Calculated properties

r2SCAN gives the recoil ejection of TiF from the surface of TiN (100) (bare starting surface, added fluorine coverage 16.8 nm⁻²) (0.71 nm² cell, 0 K, initial velocity along the outward normal given to the whole TiF unit, which is anchored by 5 Ti-N bonds and whose Ti sits 1.80 Å below the top atom) a mean length of its Ti–N bonds with the surface prior to the kick of 2.16 Å, an intragroup Ti-F bond length before the kick of 1.80 Å, a total Bader charge of the group before recoil of 1.39 e, a Bader partial charge on the recoil titanium atom before it is kicked of 2.02 e and an avg. Bader charge (bonded N neighbors, pre-kick) of -1.64 e.
PBEsol predicts that SiC (No. 216) (uniaxial strain ⊥ (111), zero transverse strain) (remark: not checked against measurements) has a theoretical strength σ_th without Poisson contraction (uniaxial strain, first Cauchy stress peak) of 47.4 GPa and an engineering strain corresponding to the ideal tensile strength of 15 %.
LAK on r2SCAN geometries predicts that an O atom (neighbours Ga at 1.89 Å (which has 5 O), In at 2.15 Å (5 O), In at 2.16 Å (6 O); 2.78 Å from the defect) at interstitial H (charge -1; as H on metal; nearest metals Zn at 1.9 Å, In at 1.9 Å, Zn at 2.1 Å, Zn at 2.2 Å and In at 3.4 Å) in amorphous In-Ga-Zn oxide (In:Ga:Zn = 2:1:3) (remark: such values missed their lab check; a learned potential made the glass; usually not the lowest form at this charge; includes a lasting rearrangement of the glass) has a NQCC C_Q for ¹⁷O of -3.49 MHz and an asymmetry η_Q of the quadrupole coupling tensor of 0.34.
PBEsol on r2SCAN geometries gives Cd migration by the vacancy mechanism in NiSi2 (Fm-3m) (on Si's site, paired with a vacancy of Si) (remark: not checked against measurements; an upper bound; activation energies built on it missed their lab check) a barrier to long-range 3D migration of 1.12 eV and an E_saddle,max (solute hops) − E_min (solute–vacancy pair) of 0.48 eV.
optB88-vdW//rev-vdW-DF2 gives the reaction SiH2I2* → SiH2I* + I* on Si-terminated NbSi2(10-12) precovered with 16.3 F per nm² (1.53 nm² cell) (remark: the same calculation in rev-vdW-DF2 missed its lab check on clean surfaces' barriers; the surface itself rearranges; it may split as it lands; the layer has a lower arrangement that the search missed; the layer rearranges into a higher form than its reference, and a lower one may exist; may include a further rebuilding of the surface; only an estimate, as no saddle converged) an energy barrier for the surface reaction from the adsorbed initial state of 2.36 eV.
harmonic transition-state theory on r2SCAN+rVV10//rev-vdW-DF2 gives the reaction Ni(CH2CHCH2)(Cp)* → Ni(CH2CHCH2)* + (Cp)* on Ni/Si-terminated NiSi(111) precovered with 2.6 N(CH3)2 per nm² (1.16 nm² of surface per periodic cell) (remark: the same calculation in rev-vdW-DF2 missed its lab check on clean surfaces' barriers; the layer rearranges into a higher form than its reference, and a lower one may exist; the barrier may be too high, as the path starts above the reactants' lowest state; may be too fast, as any rise to the separated fragments isn't counted) a base-10 logarithm of the forward reaction rate constant in s⁻¹ at 200 °C of 3.5, a base-10 logarithm of the forward reaction rate constant in s⁻¹ at 300 °C of 5.1 and a base-10 logarithm of the forward reaction rate constant in s⁻¹ at 400 °C of 6.3.
HSE06 ΔSCF on r2SCAN+rVV10 geometries predicts that a surface O atom (bonded to 2 Al, and to Zr of the adsorbate; accepting an H bond from O; level with the adsorbate-free surface's top heavy atom) beside the adsorbed product of the step O-H* + Zr(NEtMe)4 → O-Zr(NEtMe)3* + HNEtMe on hydroxylated α-Al2O3(0001), with 15.3 bridging OH per nm² (coverage 0.73 per nm²) (remark: its lab check passed, but had no case like this; the product may have lower forms) has an E_B(O 1s) (adsorbate-free surface E_vac = 0, calibrated to one experimental line) of 533.29 eV and an E_B(O 1s) − E_B(substrate O 1s) of -0.86 eV.
LAK on r2SCAN geometries predicts that an O atom (bonded to 4 In at 2.12 to 2.62 Å) in amorphous InZnO_x (In/Zn = 5/1) (melt-quench model no. 3, without defects) (remark: such values missed their lab check; a learned potential made the glass) has a NQCC C_Q for ¹⁷O of 3.46 MHz.